Computed values

Task: estimate the DD-PBE0 on HSE06 geometries result for the complex formed by a substitutional B atom and a substitutional S atom in cubic diamond (carbon) (charge 0, spin 1/2, about Cs symmetry, nucleus: C with 4 C at 1.53 to 1.56 Å, 2.98 Å from the atom with the most spin, mean of 2 alike).
Answer: ¹³C Fermi contact term a 28.7 MHz, ¹³C anisotropic hyperfine parameter b (A∥ = a + 2b) 0.80 MHz and net unpaired spin inside the atomic Voronoi polyhedron 0.007 electrons

Task: estimate the hybrid DFT (HSE06) result for interstitial-type O defect near the boundary of non-crystalline HfO$_{2}$ on non-crystalline InGaZnO$_{4}$ (d = 0.7 Å from interface 2 (a-InGaZnO$_{4}$ side), Hf_1In_1O_1 neighbour shell at q = +1, Hf_2In_1 at q = -2) (remark: one site in one model; a metastable level; the glass itself may hold the carrier; the defect moves or rebonds away from this site; this method missed its lab check; includes rebonding).
Answer: unrelaxed trap level (-2 → -1, initial-state geometry) above the valence band top of amorphous InGaZnO$_{4}$ 0.87 eV, reorganization energy in the final charge state, q = -2 → -1 1.29 eV and total mass-weighted displacement, -1/-2 8.0 amu^½ Å

Q: What does harmonic transition-state theory on RPBE//rev-vdW-DF2 give for hydrogen transfer to the surface (Ta(CH$_{3}$)$_{3}$Cl$_{2}$* → Ta(CH$_{2}$)(CH$_{3}$)$_{2}$Cl$_{2}$* + H*) on Al-terminated Al$_{3}$Ta(110) with an initial Al adatom density of 17.2 nm⁻² (lateral cell area: 1.4 nm²) (remark: the barrier may be too high, as the path starts above the reactants' lowest state; a lower path, on which other bonds change too, may exist; may be too fast, as any rise to the separated fragments isn't counted; the reactant is unbound in this method, so this means little)?
A: The lg(k$_{fwd}$/s⁻¹) at 200 °C is -7.6, the lg(k$_{fwd}$/s⁻¹) at 300 °C is -4.2 and the lg(k$_{fwd}$/s⁻¹) at 400 °C is -1.8.

Q: What does optB86b-vdW on r2SCAN geometries give for Si impurity in molybdenum monocarbide in P-6m2, hexagonal (rich limits from the elemental reference phases or the onset of spontaneous vacancy formation, neglecting secondary compound phases) (remark: the same calculation in r2SCAN missed its lab check)?
A: The equilibrium activation energy Q for diffusion via Mo vacancies in the Mo-rich limit, measured from its lowest-energy site is 9.90 eV, the activation energy for C-vacancy-mediated diffusion at equilibrium under Mo-rich conditions, referenced to the most stable site is 3.89 eV, the activation energy for Mo-vacancy-mediated diffusion at equilibrium under C-rich conditions, referenced to the most stable site is 8.54 eV and the equilibrium activation energy Q for diffusion via C vacancies in the C-rich limit, measured from its lowest-energy site is 4.34 eV.

Task: estimate the ωB97M-V/SMD//B3LYP-D4 result for the second intermediate in the aqueous cleavage of the Si-O bond of SiF3-OAl(OH)2(H2O) (a cluster model of a silicate of Al) by HF with H3O⁺ (3 further explicit waters, etchant at 1 mol/L, its parts already together, associative path; at this point: adduct).
Answer: Si-O WBO (bond to leaving group) 0.59, net atomic charge of the silicon centre from intrinsic atomic orbitals 2.07 e and IAO-derived partial atomic charge on the O being displaced -0.83 e

Task: estimate the DFT (PBEsol) result for B interstitial migration in quartz-type germanium oxide (path: the lowest for long-range travel along one line, charge +3) (remark: depends on the cell's size; a rival form or path lies close; not checked against measurements).
Answer: lowest principal component of the activation elastic dipole tensor, transition state minus the orientation average of the ground state (positive if the crystal expands) -4.8 eV, second-largest eigenvalue of the migration dipole tensor P$_{sad}$ − ⟨P$_{gs}$⟩, ground state averaged over its orientations, positive sign for dilation -0.3 eV and largest principal value of the saddle-point elastic dipole tensor relative to the orientationally averaged ground-state dipole tensor (positive for lattice expansion) 4.0 eV

Q: What does RPBE//r2SCAN+rVV10 give for the etch step HCl(g) → Cl (on 1 Pt) + H (on 1 O) (HCl splitting its H-Cl bond, starting over Pt and O) on Pt(111) + ¼ ML O (fcc hollow, 2×2) (A = 1.07 nm² per surface cell) (remark: not checked against measurements; its electronic state is in doubt)?
A: The activation energy E$_{a}$, referenced to the adsorbed state is 0.16 eV, the TS energy relative to separated reactants is 0.34 eV, the reverse reaction barrier is 0.66 eV and the overall barrier (largest rise from any state to a later one) is 0.34 eV.

Q: What does r2SCAN+rVV10 + harmonic transition-state theory on rescaled rev-vdW-DF2 geometries and vibrations give for inward diffusion of H at the Al-terminated γ-TiAl(110) surface (indices of the four-atom cell, the most weakly bound atom of an adsorbed layer of 10.2 H atoms/nm² (7 per cell), with the others left on the surface, from its most stable site up to 2.15 Å deep to that 2.15 to 5 Å deep, no tunneling) (remark: not checked against measurements; the slab may have a lower magnetic state)?
A: The rate constant at 200 °C expressed as log₁₀(k/s⁻¹) is 7.0, the rate constant at 300 °C expressed as log₁₀(k/s⁻¹) is 8.0 and the rate constant at 400 °C expressed as log₁₀(k/s⁻¹) is 8.7.

Q: What does DD-RSH-CAM give for a Mn substitutional on Al in cubic aluminium phosphide?
A: The r$_{min}$(Mn–P), charge state q = +1 is 2.45 Å, the off-center displacement of Mn (charge state +1) is 0.02 Å, the r$_{min}$(Mn–P), charge state q = 0 is 2.45 Å, the off-center displacement of Mn (charge state 0) is 0.00 Å, the r$_{min}$(Mn–P), charge state q = -1 is 2.47 Å and the off-center displacement of Mn (charge state -1) is 0.02 Å.

Task: estimate the transition-state theory on r2SCAN+rVV10 result for the reaction PH3(g) + Cl* → PH2* + HCl(g) (exchange with a surface group; the two bonds swap partners) at a surface Ge atom on Cl-terminated Ge(110) (lateral cell area of 1.36 nm²) (remark: not checked against measurements; includes the strain of a crowded layer).
Answer: log rate (base 10, s⁻¹ per free site) with the gas at 1 Torr as the initial state, at 300 °C -15.6, log rate (base 10, s⁻¹ per free site) with the gas at 1 Torr as the initial state, at 400 °C -13.0, log rate (base 10, s⁻¹ per free site) with the gas at 1 Torr as the initial state, at 500 °C -11.1, log10 of the rate constant in s⁻¹ from the adsorbed state at 300 °C -8.7 and log10 of the rate constant in s⁻¹ from the adsorbed state at 400 °C -6.0

Task: estimate the PBEsol on r2SCAN geometries result for an In substitutional on Al in platinum dialuminide in Fm-3m, cubic (rich limits from the elemental reference phases or the onset of spontaneous vacancy formation, neglecting secondary compound phases) (remark: not checked against measurements).
Answer: dissolution energy of In from bulk In (Pt-rich) -0.41 eV and dissolution energy of In from bulk In (Al-rich) 0.89 eV

Q: What does r2SCAN ΔSCF give for an O atom (bonded to 2 Hf at 2.01 to 2.02 Å and 1 Ti at 2.13 Å; 2.9 Å from the defect's centre; 2.1 Å into the monoclinic HfO2(001) from the electrode's outer plane) at interstitial C (0.5 Å outside the electrode's outer plane) in a stack of monoclinic HfO2(001) between Ti3AlC(001) electrodes (remark: atoms' shifts narrowly missed their lab check; one small model of the interface; the stack's own moments are left out; the oxide's binding energies are probably too high)?
A: The O 1s BE (vs. E$_{F}$, calibrated to one measured line) is 530.78 eV.

Q: What does HSE06 (relaxed in HSE06) give for interstitial H in amorphous Ga-Sn oxide (Ga:Sn = 1:1) (remark: a learned potential made the glass; not checked against measurements; only 5 of 12 sites gave a value)?
A: The σ over sites of the lowest single-hop barrier for metal-bonded H to hydroxyl, charge -1 is 0.26 eV.

Task: estimate the r2SCAN ΔSCF on HSE06 geometries result for a Si atom (bonded to 4 O at 1.58 to 1.72 Å; 2.9 Å from the defect's centre; 1.3 Å into the amorphous SiO2 from the interface) at an O vacancy (charge +2; 2.9 Å into the amorphous SiO2 from the interface) in a stack of a-SiO$_{2}$/a-InGaZnO$_{4}$ stack (model 2) (remark: atoms' shifts narrowly missed their lab check; one small model of the interface; includes a wider rearrangement of the stack; atoms move off their sites; the frozen core made Si's shifts 12% too large in test molecules; not converged with the cell's size).
Answer: Si 2p CLS vs. mean BE inside defect-free a-SiO$_{2}$ 1.18 eV

Q: What does RPBE//rev-vdW-DF2 give for the reaction cyclo[CCCHCHCHCH]* → CCHCHCHCHC* on Mo/Si-terminated tetragonal MoSi2(110)?
A: The forward activation barrier from the adsorbed reactant is 2.21 eV.

Q: What does r2SCAN on HSE06 geometries give for a W substitutional on Zr in monoclinic zirconium oxide in P2$_{1}$/c, monoclinic (charge 0, spin 1, about C1 symmetry, nucleus: O with 1 W at 2.15 Å and 3 Zr at 2.16 to 2.27 Å, 2.15 Å from the atom with the most spin) (remark: in a test radical the isotropic part was over 25% off the all-electron value)?
A: The ¹⁷O isotropic hyperfine coupling constant is -2.75 MHz and the electron–nuclear dipolar coupling constant T for ¹⁷O (A∥ = A$_{iso}$ + 2T) is 1.92 MHz.

Task: estimate the PBEsol on rescaled r2SCAN geometries result for a substrate-free layer, 0.63 nm thick, parallel to the (11-20) plane of Pd$_{2}$Al$_{3}$ in P-3m1, trigonal (number of atomic layers: 3, T: 300 K, transport axis: [1-100]) (remark: not checked against measurements).
Answer: ballistic conductance per unit width G/W 5.66 G₀/nm, Sharvin conductance per unit area 0.695 ×10¹⁵ S/m², bulk-normalized ballistic conductance per area 1.22 and σ/σ$_{bulk}$ (same constant τ) 0.831

Task: estimate the r2SCAN with semicore states result for an O atom (bonded to 3 In at 2.06 to 2.16 Å) in In-Zn-O in the amorphous phase (In:Zn at. ratio 2:1) (undefected host, quenched structure no. 5) (remark: such values missed their lab check; a learned potential made the glass).
Answer: ¹⁷O C_Q 5.20 MHz

Task: estimate the hybrid DFT (HSE06) result for the complex formed by a Hf substitutional on Al and a Hf substitutional on Al in theta-aluminium oxide (charge +1, spin 1/2, on the Al site with 6 O at a mean 1.93 Å and the Al site with 6 O at a mean 1.93 Å, about Cs symmetry, nucleus: Al with 4 O at 1.74 to 1.78 Å, 3.28 Å from the atom with the most spin, mean of 2 alike) (remark: the isotropic part lacks core polarization).
Answer: a$_{iso}$(²⁷Al) 7.06 MHz and ²⁷Al anisotropic hyperfine constant b (A∥ = a + 2b) 0.68 MHz

Task: estimate the r2SCAN on r2SCAN+rVV10 geometries result for the adsorbed product of the step N-H* + SbCl3 → N-SbCl2* + HCl on β-Si$_{3}$N$_{4}$ (0001) facet functionalized with NH$_{2}$ at 6.0/nm² and NH at 6.0/nm² (at a coverage of 0.67/nm²) (remark: the product may have lower forms).
Answer: change in the vacuum energy level from the adsorbate-free to the adsorbate-covered surface 0.70 eV

Task: estimate the DFT (r2SCAN) result for NiAl (CsCl prototype), Σ5 (210)[001] symmetric tilt GB, Ti on Ni site (replacing Ni at the most compressed boundary site, coverage of one solute atom per 0.73 nm²) (remark: not checked against measurements).
Answer: solute segregation energy, referenced to a substitutional site in bulk NiAl (negative values favour segregation) -0.87 eV

Q: What does DFT (r2SCAN) give for vacancy-mediated vanadium diffusion on the Ag sublattice in elemental silver (path: the lowest for long-range travel)?
A: The diffusion barrier is 0.71 eV.

Q: What does DFT (r2SCAN) give for aluminium arsenide in F-43m, cubic (constant hydrostatic P = 8 GPa, tension ∥ [100], other σ$_{ij}$ relaxed, σ and ε referenced to the state under P alone)?
A: The volumetric strain at a tensile strain of 15% is 4.7 %, the volumetric strain at a tensile strain of 17.5% is 5.8 % and the volumetric strain at a tensile strain of 20% is 6.9 %.

Q: What does PBEsol ΔSCF on r2SCAN geometries give for the complex formed by a Ca substitutional on Al and a Hf substitutional on Al in aluminium nitride (charge 0, atom: Hf with 5 N at 1.98 to 2.84 Å, part of the defect) (remark: such values missed their lab check, which had only other elements; the frozen core may make Hf's shifts 10 to 20% too large)?
A: The Hf 4f BE shift referenced to the hafnium-on-aluminum defect with charge +1 is -0.75 eV.

Task: estimate the DFT (PBEsol) result for a Ni cluster with 5 atoms on θ-TaN(0001), the next N sites being fully occupied by NH (most stable structure located, not reacted with the substrate) (remark: the same calculation in r2SCAN+rVV10 missed its lab check; a lower flat form between the capping groups may have been missed; a much lower form may have been missed; rests on an intact structure that is metastable against reacting with the surface; the program warned about an electronic state; the flat form may be barely stable, or a saddle; an idealized termination).
Answer: E$_{frag}$ (3 + 2 atoms, fragments adsorbed) 0.19 eV

Q: What does ωB97X-D3(BJ) give for the gas-phase ligand exchange NiCp(NO) + AlCl3 → NiCl(NO) + AlCpCl2 (remark: spin-contaminated)?
A: The R_Ni–C (reacting bond in reactant 1) is 2.14 Å, the Mayer's bond order for the reacting nickel-carbon bond in the first-listed reactant is 1.74 and the Hirshfeld stockholder charge of the first reactant's nickel atom is 0.17 e.

Task: estimate the DFT (r2SCAN) result for the 36 Ga atoms in amorphous In-Ga-Zn oxide (In:Ga:Zn = 1:3:2) (defect-free, quenched sample 6) (remark: not checked against measurements; a learned potential made the glass).
Answer: initial-state Ga 1s core-level shift (CLS) from the mean binding energy of all Ga sites, averaged over the 26 with 4 O nearest neighbours 0.06 eV and initial-state Ga 1s core-level shift (CLS) from the mean binding energy of all Ga sites, averaged over the 10 with 5 O nearest neighbours -0.15 eV

Q: What does optB88-vdW//rev-vdW-DF2 give for the surface reaction CHCHCHCHCCH_ads → CHCCHCHCCH_ads + H_ads on single-crystal W(110) (remark: not checked against measurements)?
A: The energy of reaction with all species adsorbed separately is -1.13 eV.

Q: What does G0W0@ωB97X-D3(BJ)//ωB97X-D3(BJ) give for gaseous Fe(C4H6) (name: (butadiene)iron) (remark: not checked against measurements)?
A: The electron binding energy of occupied level 1, numbered downward from the highest with degenerate levels taken together is 6.9 eV, the electron binding energy of occupied level 2, numbered downward from the highest with degenerate levels taken together is 7.4 eV, the electron binding energy of occupied level 3, numbered downward from the highest with degenerate levels taken together is 7.8 eV, the electron binding energy of occupied level 4, numbered downward from the highest with degenerate levels taken together is 8.2 eV, the electron binding energy of occupied level 5, numbered downward from the highest with degenerate levels taken together is 9.3 eV and the electron binding energy of occupied level 6, numbered downward from the highest with degenerate levels taken together is 10.2 eV.

Q: What does r2SCAN + harmonic transition-state theory give for C interstitial migration in zirconium boride in P6/mmm, hexagonal (C kicks out B and occupies its site during migration, slowest axis ∥ [001]) (remark: not checked against measurements; most of the impurity would be trapped at vacancies, so a measured diffusivity would be lower)?
A: The log10 of the diffusion coefficient in m²/s at 100 °C is -39.5, the log10 of the diffusion coefficient in m²/s at 400 °C is -24.5, the log10 of the diffusion coefficient in m²/s at 800 °C is -17.5, the diffusion activation energy Q (from the slope of the Arrhenius plot at 400 °C) is 2.50 eV and the log₁₀ of the diffusivity prefactor in m²/s at 400 °C is -5.7.

Q: What does RPBE give for Mg diffusion along the coincidence interface of Cu(111) with Si-terminated 3C-SiC(111) (matched at 13:9 surface cells, rotated by 13.9°, SiC strained by -1.4% and -1.4%) (remark: the same calculation in r2SCAN missed its lab check; an idealized interface)?
A: The sum of migration energy along [-101] and any defect formation energy is 1.44 eV, the sum of migration energy along [1-21] and any defect formation energy is 1.44 eV, the change in diffusion activation energy from bulk to boundary (direction of lowest activation energy) is -0.11 eV and the Q$_{gb}$ − Q$_{v}$ + E$_{seg}$ (minimum over directions, E$_{seg}$ < 0 for segregation) is -0.35 eV.

Q: What does r2SCAN-D4//ωB97X-D3(BJ) give for the gas-phase oxidative addition Pt(CH3)2(CO) + H2O → PtH(CH3)2(OH)(CO) (remark: the same calculation in ωB97M-V missed its lab check on activation energies)?
A: The enthalpy of the singlet transition state relative to the separated reactants at 298 K is 83.6 kJ/mol.